Simulation summary

r2SCAN+D4 predicts that the Se (110) surface in Pbam, no. 55 (18.1 Å thick layer) has an electron work function of 5.1 eV. As measured, Se (grey, P3121) has a work function of 5.9 eV.

PBEsol predicts that a (100)-oriented film of As1 P1 Ta1 (thickness ≈ 12 Å, indices referred to the ordered cell, Sb substituted for the outermost As) has an electron work function of 4.7 eV.

r2SCAN gives the (010) surface of MgZnO2 in Cmmm (11.7 Å film) an electron work function of 5.2 eV.

PBE gives the Co1 Ni2 Si6 (100) surface in Immm, no. 71 (7.6 Å thick layer) an electron work function of 4.9 eV.

PBEsol predicts that a (010)-oriented film of Ir1 Pt1 (ca. 8 Å thick, outermost iridium exchanged for nickel) has an electron work function of 5.2 eV.

LDA predicts that the C1 Hf2 N3 V2 (010) surface in C2/m, no. 12 (6.1 Å thick layer) has an electron work function of 3.6 eV.

r2SCAN gives the Al2 Cu1 (001) surface in P2/m, no. 10 (13.2 Å thick layer) an electron work function of 4.2 eV.

PBE gives the Si1 Zr2 (100) surface in I4/mcm, no. 140 (9.8 Å thick layer) an electron work function of 2.9 eV.

RPBE predicts that the C1 N1 Nb2 (100) surface in C2/m, no. 12 (13.4 Å thick layer) has an electron work function of 3.1 eV.

PBE gives the (11-20) surface of RhCo in P-6m2 (5.3 Å film) an electron work function of 4.5 eV.

PW91 predicts that a (001)-oriented film of Al12 Ta1 (≈8-Å-thick layer) has an electron work function of 4.2 eV.

PBEsol predicts that the Ge2 Si2 Ta1 Ti1 (110) surface in F222, no. 22 (4.2 Å thick layer) has an electron work function of 3.9 eV.

PBE predicts that a (001) film of In (about 13 Å thick) has an electron work function of 3.8 eV.

r2SCAN gives As replacing Te (next to 2 Mo and 1 W) in a sheet of Mo1 Te4 W1 (sublattice concentration 1/24) (remark: doubtful) an electron work function of 5.0 eV.

r2SCAN+rVV10 predicts that the C1 Hf2 N2 Zr1 (10-10) surface in P-3m1, no. 164 (11.3 Å thick layer) has an electron work function of 3.9 eV.

r2SCAN predicts that the Co1 Ni1 Pd2 (110) surface in Pmm2, no. 25 (8.5 Å thick layer) has an electron work function of 4.9 eV.